| Compound | System | Functional | Remark | N 1s chemical shift relative to the same atom in the absence of the defect [eV] | Initial-state contribution to the N 1s core-level shift relative to the same atom without the defect [eV] | N 1s chemical shift due to final-state effects, relative to the same atom in the defect-free system [eV] |
|---|---|---|---|---|---|---|
| coherent epitaxial film of Al0.25Ga0.75N on the (0001) surface of GaN | N atom (bonded to 1 Al at 1.90 Å and 3 Ga at 1.94 to 1.98 Å; 3.2 Å from the defect's centre; 1.0 Å into the Al0.25Ga0.75N from the interface at the Ga face (0001) of GaN) at an N vacancy (charge +1; 1.0 Å into the Al0.25Ga0.75N from the interface at the Ga face (0001) of GaN) in a stack | PBEsol ΔSCF on HSE06 geometries | atoms' shifts narrowly missed their lab check; one small model of the interface; the alloy is an ordered stand-in | 0.36 | 0.45 | -0.09 |